DFT results

| formula | space group | case | functional | formation enthalpy [eV] |
|---|---|---|---|---|
| Sn3Si5 | Pmm2 | neutral F interstitial, 32-atom cell, Si-rich | r²SCAN | -2.23 |
| Ba4GeP | P4/mmm | neutral V_Ge center, 24-atom supercell, referenced to the pure elements | r²SCAN | 2.47 |
| CoRuSc4 | I422 | neutral V_Co center, 24-atom supercell, referenced to the pure elements | PBEsol | 1.46 |
| Ti5NbC6 | P2/m | neutral Nb_Ti center (site 2 of 3), 24-atom supercell, referenced to the pure elements | r2SCAN+SOC | 0.58 |